ScAuO2 (R-3m) / PBEsol+U / K_0 156 GPa